Computed values

compound & symmetry & case & method & remark & result \\
\hline
amorphous InGaZnO$_{4}$ with a low mass density of 5.53 g cm⁻³ & - & O atom (bonded to 1 In, 1 Ga and 2 Zn; to 1 In, 2 Ga and 2 Zn without the defect; 3.99 Å from the defect) at an O vacancy (charge +2; the missing O was bonded to 3 In; nearest metals In at 2.3 Å, In at 2.4 Å, In at 3.0 Å, Ga at 3.5 Å and In at 3.6 Å) & DFT (r2SCAN) & not checked against measurements; a learned potential made the glass; includes a lasting rearrangement of the glass; without the cell's charged background, about 0.2 eV higher per unit of positive charge; with the core hole its sign may differ & initial-state O 1s binding energy relative to the average for oxygen in the defect-free film 0.06 eV; O 1s binding energy shift without final-state effects, relative to the same atom in the absence of the defect -0.07 eV \\
alpha-quartz SiO2 & P3221 & C on O's site next to N on O's site, charge +1, C1 symmetry & DFT (r2SCAN) & - & d(C–N) at the defect 1.333 Å; total spin magnetic moment 0 μ_B \\
Zn solute at the bcc Mo Σ17(530)[001] STGB & - & segregant areal density 1.15 nm^-2 & DFT (PBEsol) & the same calculation in r2SCAN missed its lab check & solute segregation energy from its most stable site in bulk Mo to the most favourable segregation site (negative for exothermic segregation) -0.43 eV \\
TiSi$_{2}$ (titanium disilicide) & Cmcm, orthorhombic & free-standing 0.46 nm thick (110) film, 8-atomic-layer slab with two Si-terminated surfaces, each cleaved 0.40 Å above the underlying Si layer & RPBE on rescaled r²SCAN geometries & this method missed its lab check on elements' work functions & Φ 4.80 eV \\
monoclinic HfO2 & P21/c & Re on Hf's site, in its lowest form at each charge & hybrid DFT (HSE06) & the supercell may bias an open shell's anisotropy; not checked against measurements & formation energy change ΔE$_{form}$ of the defect in charge state 0 for a -1.5% hydrostatic change in cell volume -6 meV; formation energy change ΔE$_{form}$ of the defect in charge state 0 for a +1.5% hydrostatic change in cell volume 12 meV; change in defect formation energy at -2% biaxial strain in the (001) plane for charge state 0 -156 meV; change in defect formation energy at +2% biaxial strain in the (001) plane for charge state 0 124 meV; formation energy change ΔE$_{form}$ of the defect in charge state 0 (uniaxial stress ∥ [100], -1% strain) 5 meV; formation energy change ΔE$_{form}$ of the defect in charge state 0 (uniaxial stress ∥ [100], +1% strain) -4 meV \\
1 ML H(fcc)/Ru(0001) & - & C atom (in CHOS; bonded to H, O and S) of reacted COS (turned into CHOS (with H from the slab, on Ru)), coverage 0.99 × 10¹⁴ cm⁻² & RPBE ΔSCF on r²SCAN+rVV10 geometries & not checked against measurements; other products may be lower & C 1s core-electron binding energy shift (ΔCEBE) from the C with bonded neighbours O and S in COS vapour, once the pre-adsorption work function is added to the surface value -4.26 eV \\
Cl/Si(100)-(2×1) with Cl-Si-Si-Cl dimers & - & etch step (*Si)2(*SiCl)SiCl + CF2(g) → (*Si)2SiCl-CF2-*SiCl (CF2 inserting into the Si-Si dimer bond), cell area 1.18 nm² & r²SCAN+rVV10 & its k-points omit Γ, so the gap may be too wide & highest occupied orbital energy of the initial slab on the absolute vacuum scale -6.21 eV; vacuum-aligned LUMO level of the starting slab -4.71 eV; position of the slab's highest occupied electronic level after the step and loss of any gaseous product (vacuum level set to zero) -6.36 eV; lowest unoccupied eigenvalue of the reacted slab, referenced to the vacuum level, with no gas-phase products present -4.78 eV \\